Within r2SCAN+rVV10, the reaction AsH3(g) + Cl* → AsH2* + HCl(g) (exchange with a surface group; the two bonds swap partners) at a surface Si atom on Cl-Si(110) surface (1.25 nm² cell) (remark: includes the strain of a crowded layer) is found to have a zero-point correction to the barrier height measured from the adsorbed reactants of 0.01 eV, a ΔZPE‡ relative to the separated reactants of 0.03 eV, a ZPE contribution to the adsorption energy of the intact reactant of 0.02 eV and a reaction zero-point energy change ΔZPE (infinitely separated reactants to infinitely separated products) of 0.00 eV.